Compound; Space group; Case; Functional; Remark; Result
BaSr2Mg3O6; C2; under +1.5% shear between [100] and [010]; vdW-DF2; -; calculated Eg (direct) 3.366 eV
Sr3NiN2O; P4/mmm; -; HSE06; not the ground state; calculated bandgap energy 2.02 eV
Al4PAsSb2; Amm2; at 1 GPa; LDA; -; calculated Eg (direct) 0.561 eV
WRu4Ag3; I4/mmm; -; PBEsol; without LO-TO splitting; highest-frequency Γ mode without LO–TO splitting 231 cm^-1
Ti3Pt2NiSi3; P3m1; -1% uniaxial strain along [11-20]; r2SCAN; -; average volume per atom 15.9 Å^3/atom
Pd5AuCu8; Amm2; at 2.5 GPa; r2SCAN; -; average volume per atom 13.0 Å^3/atom
Y4S3O4; Amm2; at p = 1.5 GPa; PBEsol; -; average volume per atom 16.2 Å^3/atom
Ga5P4As; R-3m; -; TM; doubtful: it includes the strain energy of another functional's geometry; heat of formation -0.06 eV atom⁻¹